First-principles data

GaN, (N$_\text{i}$–As$_\text{N}$) defect complex, net spin 0 μB at charge +3 and 1 μB at charge +2 by r²SCAN (remark: it has rearranged away from the named sites; one charge is never the lowest (negative U); one vibration describes it poorly; from an extrapolated curve; such barriers missed their lab check, and real ones can be far lower) => classical barrier for electron capture at charge state +3 (configuration-coordinate diagram) 0.03 eV, Marcus electron-capture barrier, q = +3 0.00 eV, Marcus barrier for hole capture in charge state +2 0.07 eV
anatase O$_{2}$Ti, Co$_\text{Ti}$, net spin 1 μB at charge 0 and 2 μB at charge -1, in a metastable form at charge -1 by HISS (remark: the same atoms are lower as another defect; a lower electronic state was found; the host also self-traps holes; such barriers missed their lab check, and real ones can be far lower) => classical activation energy for hole capture at charge -1, from the CC diagram 0.07 eV, Marcus barrier for hole capture in charge state -1 0.04 eV
quartz (O$_{2}$Si) (space group P3$_{2}$21, no. 154), (V$_\text{O}$–V$_\text{O}$) defect complex, net spin 0 μB at charge 0 and 1 μB at charge -1, in a metastable form at charge 0 by HSE (remark: such barriers missed their lab check, and real ones can be far lower) => classical barrier for electron capture at charge state 0 (configuration-coordinate diagram) 0.03 eV, Marcus electron-capture barrier, q = 0 0.02 eV
4H-CSi, (V$_\text{C}$–Al$_\text{Si}$) defect complex, on the hexagonal site of C and the quasi-cubic site of Si, net spin 1 μB at charge 0 and 0 μB at charge -1 by HSE (remark: the spin is unsure; such barriers missed their lab check, and real ones can be far lower) => classical barrier for electron capture at charge state 0 (configuration-coordinate diagram) 0.05 eV, Marcus electron-capture barrier, q = 0 0.02 eV, classical activation energy for hole capture at charge -1, from the CC diagram 1.93 eV, Marcus barrier for hole capture in charge state -1 1.71 eV
β-N$_{4}$Si$_{3}$ (space group P6$_{3}$/m, no. 176), (Si$_\text{N}$–B$_\text{Si}$) defect complex, on the N site with 3 Si neighbours at a mean 1.73 Å, net spin 1 μB at charge -1 and 0 μB at charge -2, in a metastable form at charge -2 by r²SCAN (remark: one charge is never the lowest (negative U); the same atoms are lower as another defect; such barriers missed their lab check, and real ones can be far lower) => classical barrier for electron capture at charge state -1 (configuration-coordinate diagram) 0.00 eV, Marcus electron-capture barrier, q = -1 0.00 eV
AsGa, (V$_\text{Ga}$–O$_\text{As}$) defect complex, net spin 1 μB at charge -1 and 0 μB at charge -2 by r²SCAN (remark: from an extrapolated curve; such barriers missed their lab check, and real ones can be far lower) => classical activation energy for hole capture at charge -2, from the CC diagram 0.28 eV
α-Al$_{2}$O$_{3}$, W$_\text{i}$, net spin 0 μB at charge 0 and 1 μB at charge -1 by r²SCAN (remark: a lower electronic state was found; one charge is never the lowest (negative U); one vibration describes it poorly; from an extrapolated curve; such barriers missed their lab check, and real ones can be far lower) => classical barrier for electron capture at charge state 0 (configuration-coordinate diagram) 0.82 eV, Marcus electron-capture barrier, q = 0 0.41 eV, Marcus barrier for hole capture in charge state -1 1.35 eV
rutile O$_{2}$Sn (space group P4$_{2}$/mnm, no. 136), V$_\text{O}$, net spin 0 μB at charge +2 and 1 μB at charge +1 by HSE (remark: from an extrapolated curve; such barriers missed their lab check, and real ones can be far lower) => classical barrier for electron capture at charge state +2 (configuration-coordinate diagram) 0.03 eV, Marcus electron-capture barrier, q = +2 0.04 eV, Marcus barrier for hole capture in charge state +1 0.79 eV
monoclinic ZrO2 (space group P21/c), Tc on Zr's site, net spin 2 μB at charge -3 and 1 μB at charge -4, in a metastable form at charge -4 by r²SCAN (remark: one charge is never the lowest (negative U); the spin is unsure; one charge would lose its carrier to a band; such barriers missed their lab check, and real ones can be far lower) => classical barrier for electron capture at charge state -3 (configuration-coordinate diagram) 0.49 eV
hexagonal La$_{2}$O$_{3}$, C$_\text{O}$, net spin 1 μB at charge +3 and 2 μB at charge +2, in a metastable form at charge +3 by HISS (remark: one charge is never the lowest (negative U); from an extrapolated curve; such barriers missed their lab check, and real ones can be far lower) => classical barrier for electron capture at charge state +3 (configuration-coordinate diagram) 1.10 eV
orthorhombic HfO$_{2}$ (space group Pca2$_{1}$, no. 29), C$_\text{O}$, on the O site with 4 Hf neighbours at a mean 2.18 Å, net spin 0 μB at charge +4 and 1 μB at charge +3, in a metastable form at charge +3 by r²SCAN (remark: it has rearranged away from the named sites; such barriers missed their lab check, and real ones can be far lower) => classical activation energy for hole capture at charge +3, from the CC diagram 1.46 eV
tetragonal GeO$_{2}$, Rh$_\text{Ge}$, net spin 1 μB at charge 0 and 0 μB at charge -1 by r²SCAN (remark: such barriers missed their lab check, and real ones can be far lower) => classical barrier for electron capture at charge state 0 (configuration-coordinate diagram) 0.08 eV, Marcus electron-capture barrier, q = 0 0.08 eV, classical activation energy for hole capture at charge -1, from the CC diagram 0.20 eV, Marcus barrier for hole capture in charge state -1 0.18 eV
tetragonal SrTiO3 (space group I4/mcm), vanadium (V, which isn't a vacancy) on Ti's site, net spin 0 μB at charge +1 and 1 μB at charge 0 by r²SCAN (remark: the carrier changes its orbital on the way; depends on the cell's size; may include a distortion of the host itself; from an extrapolated curve; such barriers missed their lab check, and real ones can be far lower) => classical barrier for electron capture at charge state +1 (configuration-coordinate diagram) 0.03 eV
Si, (Se$_\text{Si}$–Al$_\text{Si}$) defect complex, net spin 0 μB at charge +1 and 1 μB at charge 0 by r²SCAN (remark: from an extrapolated curve; such barriers missed their lab check, and real ones can be far lower) => classical barrier for electron capture at charge state +1 (configuration-coordinate diagram) 0.17 eV
HfSiO4 (space group I41/amd), N on O's site, net spin 1 μB at charge +2 and 0 μB at charge +1, in a metastable form at charge +1 by HSE (remark: one charge is never the lowest (negative U); the same atoms are lower as another defect; such barriers missed their lab check, and real ones can be far lower) => classical activation energy for hole capture at charge +1, from the CC diagram 0.01 eV, Marcus barrier for hole capture in charge state +1 0.00 eV
InP, Cr$_\text{In}$, net spin 2 μB at charge +1 and 3 μB at charge 0 by r²SCAN (remark: may be a broken-symmetry spin state; from an extrapolated curve; such barriers missed their lab check, and real ones can be far lower) => classical barrier for electron capture at charge state +1 (configuration-coordinate diagram) 0.35 eV
ordered Hf$_{0.5}$Zr$_{0.5}$O$_{2}$ (space group Pc, no. 7), (V$_\text{O}$–Si$_\text{Hf}$) defect complex, on the O site with 2 Hf + 1 Zr neighbours at a mean 2.11 Å, net spin 1 μB at charge -1 and 0 μB at charge -2 by DD-r²SCAN (remark: it has rearranged away from the named sites; a lower electronic state was found; such barriers missed their lab check, and real ones can be far lower) => classical barrier for electron capture at charge state -1 (configuration-coordinate diagram) 0.01 eV, Marcus electron-capture barrier, q = -1 0.00 eV
c-BN, C$_\text{N}$, net spin 0 μB at charge +1 and 1 μB at charge 0 by HISS (remark: such barriers missed their lab check, and real ones can be far lower) => classical activation energy for hole capture at charge 0, from the CC diagram 0.03 eV, Marcus barrier for hole capture in charge state 0 0.04 eV
beta-Ga2O3 (space group C2/m), N on O's site next to a vacancy of Ga, on the Ga site with 4 O neighbours at a mean 1.84 Å and the O site with 3 Ga neighbours at a mean 1.87 Å, net spin 0 μB at charge -2 and 1 μB at charge -3 by HISS (remark: one charge is never the lowest (negative U); a lower electronic state was found; the pair isn't bound at some charges; one vibration describes it poorly; such barriers missed their lab check, and real ones can be far lower) => classical barrier for electron capture at charge state -2 (configuration-coordinate diagram) 0.54 eV
diamond (C), Cd$_\text{C}$, net spin 3 μB at charge +1 and 2 μB at charge 0 by r²SCAN (remark: the carrier changes its orbital on the way; such barriers missed their lab check, and real ones can be far lower) => classical activation energy for hole capture at charge 0, from the CC diagram 1.63 eV
AlN, Pd$_\text{Al}$, net spin 2 μB at charge -1 and 1 μB at charge -2 by r²SCAN (remark: from an extrapolated curve; such barriers missed their lab check, and real ones can be far lower) => classical barrier for electron capture at charge state -1 (configuration-coordinate diagram) 0.94 eV, classical activation energy for hole capture at charge -2, from the CC diagram 2.09 eV
C-type O$_{3}$Y$_{2}$, Sn$_\text{Y}$, on the Y site with 6 O neighbours at a mean 2.28 Å, net spin 1 μB at charge 0 and 0 μB at charge -1 by HISS (remark: one charge is never the lowest (negative U); the host also self-traps holes; such barriers missed their lab check, and real ones can be far lower) => classical activation energy for hole capture at charge -1, from the CC diagram 1.54 eV, Marcus barrier for hole capture in charge state -1 1.17 eV
c-AsB, H$_\text{i}$, net spin 0 μB at charge +1 and 1 μB at charge 0 by DD-r²SCAN (remark: from an extrapolated curve; such barriers missed their lab check, and real ones can be far lower) => classical barrier for electron capture at charge state +1 (configuration-coordinate diagram) 0.76 eV
CuAu-I ordered InGaAs2 (space group P-4m2), Au on Ga's site, net spin 0 μB at charge 0 and 1 μB at charge -1 by HISS (remark: the spin is unsure; such barriers missed their lab check, and real ones can be far lower) => classical barrier for electron capture at charge state 0 (configuration-coordinate diagram) 0.57 eV, Marcus electron-capture barrier, q = 0 0.65 eV, Marcus barrier for hole capture in charge state -1 0.17 eV